| Crystal | Symmetry | Theory | ρ [g/cc] | ΔE vs. competing phases [meV per atom] | Cohesive energy per atom [eV per atom] | Electronic density of states at the Fermi level N(E_F) [per eV per atom] |
|---|---|---|---|---|---|---|
| FeRh5Ga4 | P4/mmm | r2SCAN+rVV10 | 10.56 | 17 | 5.27 | 0.31 |